Computed values

HSE06 on r2SCAN geometries run on low-density a-InGaZnO4 (ρ = 4.75 g/cm³), Ga atom (bonded to 4 O at 1.82 to 1.87 Å) (the lower in coupling of 2 such), defect-free, melt-quenched sample 3 (remark: such values missed their lab check; a learned potential made the glass) finished: gallium-71 quadrupolar coupling C_Q = 9.1 MHz
LAK on r2SCAN geometries run on amorphous indium gallium zinc oxide with an atomic ratio of In:Ga:Zn = 2:1:1, Ga atom (bonded to 6 O; 3.97 Å from the defect) at an O vacancy holding two H (charge 0; as two H on metals; the missing O was bonded to 4 In; nearest metals In at 1.9 Å, In at 2.4 Å, In at 2.6 Å, In at 3.5 Å and In at 3.6 Å) (remark: such values missed their lab check; a learned potential made the glass; includes a lasting rearrangement of the glass; the sign means little, as η is near 1) finished: gallium-71 quadrupolar coupling C_Q = 6.8 MHz
r2SCAN run on amorphous indium gallium zinc oxide with an atomic ratio of In:Ga:Zn = 1:3:6, Ga atom (bonded to 4 O; 2.98 Å from the defect) at interstitial H (charge -1; as a hydroxyl; nearest metals Zn at 2.5 Å, Zn at 2.6 Å, In at 2.7 Å, Ga at 3.0 Å and Zn at 3.0 Å) (remark: such values missed their lab check; a learned potential made the glass; it may ionize in a larger cell; metals trap two of the electrons, and in HSE06 such forms are almost never as stable as charge +1; includes a lasting rearrangement of the glass) finished: gallium-71 quadrupolar coupling C_Q = 19.5 MHz, quadrupolar asymmetry = 0.34
LAK on r2SCAN geometries run on amorphous Ga2O3, Ga atom (neighbours O at 1.80, 1.86, 1.87 and 1.87 Å; nearest metal Ga at 2.99 Å; 2.43 Å from the defect) at interstitial H (charge +1; as a hydroxyl; nearest metals Ga at 2.4 Å, Ga at 2.4 Å, Ga at 2.7 Å, Ga at 2.7 Å and Ga at 2.7 Å) (remark: such values missed their lab check; a learned potential made the glass) finished: gallium-71 quadrupolar coupling C_Q = 13.4 MHz, quadrupolar asymmetry = 0.41
HSE06 on r2SCAN geometries run on amorphous In-Ga oxide (In:Ga = 1:1), Ga atom (bonded to 4 O; 2.49 Å from the defect) at an O vacancy holding two H (charge 0; as two H on metals; the missing O was bonded to 1 In and 2 Ga; nearest metals Ga at 1.8 Å, In at 2.1 Å, Ga at 2.9 Å, Ga at 3.0 Å and Ga at 3.3 Å) (remark: such values missed their lab check; a learned potential made the glass; includes a lasting rearrangement of the glass) finished: gallium-71 quadrupolar coupling C_Q = 29.1 MHz
r2SCAN run on amorphous Ga-Zn oxide (Ga:Zn = 1:2), Ga atom (bonded to 4 O; 3.85 Å from the defect) at an O vacancy (charge 0; the missing O was bonded to 1 Ga and 2 Zn; nearest metals Zn at 1.4 Å, Ga at 1.5 Å, Zn at 2.2 Å, Ga at 3.2 Å and Ga at 3.5 Å) (remark: such values missed their lab check; a learned potential made the glass) finished: gallium-71 quadrupolar coupling C_Q = 21.3 MHz, quadrupolar asymmetry = 0.25
HSE06 on r2SCAN geometries run on amorphous indium gallium zinc oxide with an atomic ratio of In:Ga:Zn = 1:2:1, Ga atom (bonded to 4 O; 4.00 Å from the defect) at an O vacancy (charge 0; the missing O was bonded to 3 In and 1 Ga; nearest metals In at 1.3 Å, Ga at 2.0 Å, In at 2.4 Å, In at 2.5 Å and Zn at 3.1 Å) (remark: such values missed their lab check; a learned potential made the glass) finished: gallium-71 quadrupolar coupling C_Q = -26.4 MHz
HSE06 on r2SCAN geometries run on amorphous indium gallium zinc oxide with an atomic ratio of In:Ga:Zn = 4:1:1, Ga atom (bonded to 4 O at 1.82 to 1.85 Å), defect-free, melt-quenched sample 3 (remark: such values missed their lab check; a learned potential made the glass) finished: gallium-71 quadrupolar coupling C_Q = 19.4 MHz
LAK on r2SCAN geometries run on amorphous In-Ga oxide (In:Ga = 1:2), Ga atom (bonded to 4 O; 3.15 Å from the defect) at an O vacancy (charge 0; the missing O was bonded to 1 In and 3 Ga; nearest metals In at 1.8 Å, Ga at 1.9 Å, Ga at 2.3 Å, Ga at 2.3 Å and Ga at 3.2 Å) (remark: such values missed their lab check; a learned potential made the glass) finished: gallium-71 quadrupolar coupling C_Q = 13.0 MHz
LAK on r2SCAN geometries run on amorphous In-Ga-Zn oxide (In:Ga:Zn = 3:1:2), Ga atom (with a share of the trapped electrons; neighbours O at 1.82, 1.94 and 1.96 Å; nearest metal Zn at 2.42 Å; 1.76 Å from the defect) at an O vacancy (charge 0; the missing O was bonded to 1 In, 1 Ga and 2 Zn; nearest metals Ga at 1.8 Å, Zn at 1.9 Å, Zn at 2.4 Å, In at 2.5 Å and In at 3.4 Å) (remark: such values missed their lab check; a learned potential made the glass) finished: gallium-71 quadrupolar coupling C_Q = 20.8 MHz, quadrupolar asymmetry = 0.57
HSE06 on r2SCAN geometries run on amorphous indium gallium zinc oxide with an atomic ratio of In:Ga:Zn = 2:2:1, Ga atom (bonded to 5 O; 3.45 Å from the defect) at interstitial H (charge -1; as a hydroxyl; nearest metals Ga at 2.4 Å, In at 2.6 Å, In at 2.6 Å, In at 2.6 Å and In at 2.9 Å) (remark: such values missed their lab check; a learned potential made the glass; it may ionize in a larger cell; metals trap two of the electrons, and in HSE06 such forms are almost never as stable as charge +1; the sign means little, as η is near 1) finished: gallium-71 quadrupolar coupling C_Q = -17.9 MHz
r2SCAN run on amorphous indium gallium zinc oxide with an atomic ratio of In:Ga:Zn = 1:3:2, Ga atom (bonded to 5 O; 3.82 Å from the defect) at an O vacancy holding two H (charge +2; as one H on metal and a hydroxyl; the missing O was bonded to 2 Ga and 1 Zn; nearest metals Ga at 1.9 Å, Ga at 2.0 Å, Zn at 2.9 Å, Ga at 3.3 Å and Ga at 3.3 Å) (remark: such values missed their lab check; a learned potential made the glass) finished: gallium-71 quadrupolar coupling C_Q = 25.0 MHz, quadrupolar asymmetry = 0.35